Computed values

Zr3S4Te2 (space group P3m1), neutral vacant S site (site 2 of 4), calculated in a cell of 36 atoms
functional: TM
N(E) within ~0.4 eV of EF: 0.351 states/eV per atom

SnSi2 (space group P2/m), neutral vacant Si site (site 1 of 4), calculated in a cell of 24 atoms
functional: r2SCAN meta-GGA
average nearest-neighbor outward relaxation at the defect site: -0.470 Å
maximum host-atom displacement: 1.998 Å

Zr2BTe (space group P63/mmc), neutral B vacancy, 32-atom cell, from the pure elements
functional: PET-OMat-S (machine-learned potential)
defect formation energy: 2.08 eV

glaserite-type Rb3NaRu2O8
functional: r2SCAN meta-GGA
maximum local spin moment: 0.904 μ_B

Co2HfSi2 (space group I4/mmm), La atom occupying a Hf lattice site, on 1 of 5 sublattice sites
functional: SevenNet-l3i5 (machine-learned potential)
ΔE_sub: 0.63 eV

ScZr12Al3 (space group P4/mmm), neutral Al-on-Zr antisite (site 2 of 5), 32-atom cell, from the pure elements
functional: HSE06 hybrid DFT
remark: doubtful: it includes the strain energy of another functional's geometry
defect formation energy: -0.81 eV

CaRhGa3 (space group I4mm), Li atom occupying a Ga lattice site (8-fold site), on 1 of 15 sublattice sites
functional: r2SCAN meta-GGA
ΔE_sub: 0.53 eV

VCo4Ni (space group C2/m)
functional: SevenNet-0 (machine-learned potential)
average volume per atom: 10.8 Å³/atom

BiMnSe3 (space group P21/m)
functional: DFT-LDA
remark: doubtful: it includes the strain energy of another functional's geometry
E_f: -0.31 eV/atom

BaMgS2 (space group Pmmn), (001) face, 9.4 Å slab
functional: r2SCAN meta-GGA
E_vac − E_VBM: 4.58 eV

KInAs (space group P-1)
functional: PET-MAD-S 1.6+D3(BJ) (machine-learned potential)
average volume per atom: 30.4 Å³/atom

Ra2FeTaO6 (space group Fm-3m)
functional: MS1
remark: not the ground state
maximum local spin moment: 4.136 μ_B